First-principles data

formula, space group, case, functional, remark, result
TiMoTe4, P-3m1, "I substituting for Te (site 1 of 4), 1 in 24", vdW-DF3-opt1, -, substitution energy -0.8 eV
Y4As3Sb, Cmmm, -, DFT-LDA, -, density of states within about 0.4 eV of the Fermi level 0.141 states/eV per atom
In4AlN2As3(11-20) surface, R3m, 5.9 Å thick film, r²SCAN, -, theoretical smallest direct gap 0.818 eV
Ir2CoZn, -, "(110) film, about 8 Å thick, with Ru for the outermost Co", GGA-PBEsol, -, work function 5.2 eV
BaPt4Al6, P-6m2, "neutral Pt vacancy (8-fold site), 33-atom cell, from the pure elements", r²SCAN+rVV10+SOC, doubtful: it includes the strain energy of another functional's geometry, formation energy 2.8 eV
LaZnGa3, -, "(100) thin film, slab thickness of about 9 Å", AM05, doubtful, density of states within about 0.2 eV of the Fermi level 0.434 states/eV per atom
CoPdSn2(10-10) surface, P-3m1, 13.6 Å thick film, r²SCAN, -, work function 4.3 eV
ordered SnTe1.5S0.5, Fmm2, -, rVV10, -, volume 35 Å³ per atom
Mn2NiAl3, P4/mmm, -, HISS, -, density of states within about 0.2 eV of the Fermi level 0.285 states/eV per atom; spin polarisation near the Fermi level -24.48 %; largest spin moment on one atom 3.752 μB
BaSr2TaN3, Amm2, -, r²SCAN, doubtful, hole mass (harmonic mean over directions) 1.245 m_e
BaSrCuAsO, Pm, -, r²SCAN, -, formation energy -1.6 eV per atom
ZrSnS2Se2, -, "point defect Al_Sn in a sheet, biaxial strain ε_∥ = -0.5%, Al doping level 25%", optB88-vdW, -, density of states within about 0.4 eV of the Fermi level 0.334 states/eV per atom
In3Ga5Te4Se4, Pm, "P substituting for Se (site 4 of 4), 1 in 8", r²SCAN+D3(BJ), -, lattice constant a 6.988 Å; lattice constant b 4.018 Å; lattice constant c 16.62 Å; mean distance from the doped site to its 3 nearest neighbours 2.425 Å; change in volume per atom -1.530 %
VGeSb, -, "(100) thin film, around 7 Å in thickness, indices relative to the ordered structure's axes", r²SCAN, -, work function 4.4 eV
ordered PbS0.5Se0.375Te0.125, P-1, -, HSE, -, theoretical widest gap near the Fermi level 0.902 eV; theoretical gap between filled and empty levels 0.902 eV
Ba2TiSe4, P21/m, "neutral Ba vacancy (11-fold site), 28-atom cell", r²SCAN+D3(BJ)-ATM, -, net spin moment of the cell 1.999 μB; largest spin moment on one atom 0.250 μB